First-principles data

WSeS in P-6m2, -2.4% biaxial strain in the (0001) plane by GFN1-xTB (tight binding) → volume 17.2 Å³/atom